Computed values

Calculations on a (10-10) slab of IrMo in R-3m, No. 166 (6.3 Å slab) with r²SCAN+rVV10 yield a density of states within about 0.2 eV of the Fermi level of 0.982 states/eV per atom.

With LDA, we obtain for a (001) slab of MnP-type nickel monosilicide (5.6 Å slab) a density of states within about 0.2 eV of the Fermi level of 0.616 states/eV per atom.

Calculations on a (010)-oriented slab of Al3Cu2 (slab thickness ca. 9 Å, Miller indices {331} in the underlying cubic lattice, In substitution at the outermost Al positions) with GGA-PBE yield a density of states within about 0.2 eV of the Fermi level of 0.366 states/eV per atom.

Calculations on a (100) slab of IrO4Ru in P-42_1m, No. 113 (6.7 Å slab) with LDA yield a density of states within about 0.2 eV of the Fermi level of 0.780 states/eV per atom.

With GGA-PBE, we obtain for a (11-20) slab of AlSc2 in P6_3/mmc, No. 194 (7.3 Å slab) a density of states within about 0.2 eV of the Fermi level of 1.333 states/eV per atom.

Calculations on the (100) surface of HfTiN in Pmn21 (6.3 Å film) with BLYP yield a density of states within about 0.2 eV of the Fermi level of 0.973 states/eV per atom.

With GGA-PBEsol, we obtain for a (100) slab of MoW in Cmmm, No. 65 (9.4 Å slab) (remark: doubtful) a density of states within about 0.2 eV of the Fermi level of 1.005 states/eV per atom.

With r²SCAN+D3(BJ), we obtain for a (0001) slab of Ga2Li3 in R-3m, No. 166 (9.2 Å slab) a density of states within about 0.2 eV of the Fermi level of 0.428 states/eV per atom.